First-principles data

## Ga₂Ti(1 1 6) surface [I4₁/amd]
DFT (r2SCAN) results
work function Φ: 4.43 eV